DFT results

With r2SCAN, we obtain for Co₆PtNi (P6̄m2) (uniaxially strained by +1.6% along [0001]) a magnetic moment of 1.49 Bohr magnetons per atom.
With LDA, we obtain for 1T-CrSe₂ (uniaxially strained by +3% along [112̄0]) a magnetic moment of 0.75 Bohr magnetons per atom.
With vdW-DF-C09, we obtain for NiBr₂ (R3̄m) (+2.4% (0001) biaxial strain, out-of-plane dimension fixed) a magnetic moment of 0.67 Bohr magnetons per atom.
With r2SCAN, we obtain for Sr₂LaCr₃O₈ (P4/mmm) a magnetic moment of 0.00 Bohr magnetons per atom.
With PBE, we obtain for Fe₂CoPd (Pmmm) a magnetic moment of 1.84 Bohr magnetons per atom.
Calculations on InFeO₃ (P6₃/mmc) ((0001) plane strained biaxially by -3%) with SCAN yield a magnetic moment of 0.97 Bohr magnetons per atom.
With r2SCAN, we obtain for SrTi2ZrO6 (P4/mmm) (at 8 GPa) (remark: doubtful) a magnetic moment of 0.00 Bohr magnetons per atom.
Calculations on Heusler FeCo₂In (uniaxially strained by +2% along [111]) with PBE yield a magnetic moment of 1.28 Bohr magnetons per atom.